According to HSE06 hybrid DFT, orthorhombic CHf2N3Zr2 [Pmmm] has a calculated bandgap energy of 0.00 eV.
At the r2SCAN meta-GGA level, Cu3Sc3SeS5 [P31m] shows a calculated lowest direct band-gap energy E_dir of 0.460 eV.
According to N12, ZrTi3C2 [Pm] has an enthalpy of formation of -0.64 eV per atom.
According to HSE06 hybrid DFT, tetragonal Ga2V2Y [I4/mmm] has a lowest optical phonon frequency at Γ (imaginary shown as negative) of 138.5 cm^-1.